Simulation summary

AlInSe2 (Cm, no. 8) / DFT (r2SCAN) / wavenumber of the lowest-lying optical phonon at the Brillouin zone centre (negative if imaginary): 23.80 cm^-1
MoZn4 (Im-3m, no. 229) / hybrid DFT (HSE06) (remark: doubtful) / E_f: 0.6 eV atom⁻¹
Hf2GaZn3 (R-3m) / DFT (PBEsol) (remark: without LO-TO splitting) / highest Γ-point phonon frequency: 297 cm^-1
Fe2Ni3Pd (P4/mmm, no. 123) / rev-vdW-DF2 / DOS within ~0.2 eV of E_F: 0.918 states/eV per atom / DOS spin polarization near E_F: -53.67 % / largest on-site spin moment: 2.608 μ_B